## Y$_{2}$Cu$_{5}$Ga$_{5}$ (space group Pmmm)
r2SCAN meta-GGA results
mean atoms-in-molecules (AIM) basin volume for Y: 16.2 Å3
mean atoms-in-molecules (AIM) basin volume for Cu: 15.6 Å3
mean atoms-in-molecules (AIM) basin volume for Ga: 16.3 Å3

## La$_{5}$Au$_{2}$ (space group C2/c)
r2SCAN meta-GGA results
mean atoms-in-molecules (AIM) basin volume for La: 31.2 Å3
mean atoms-in-molecules (AIM) basin volume for Au: 37.5 Å3